Calculated properties

When an N atom (bonded to 3 Si at 1.69 to 1.78 Å; 4.3 Å from the defect's centre; 1.7 Å into the amorphous Si2N2O from the interface) at an N vacancy (charge +1; 0.7 Å into the amorphous Si2N2O from the interface) in a stack of Si$_{2}$N$_{2}$O/Si(001) stack is calculated with PBEsol ΔSCF on HSE06 geometries (remark: atoms' shifts narrowly missed their lab check; one small model of the interface; atoms move off their sites; not converged with the cell's size), the core-level N 1s binding-energy shift (relative to the same atom without the defect) is 0.00 eV and the initial-state part of the N 1s shift (relative to the same atom without the defect) is 0.17 eV.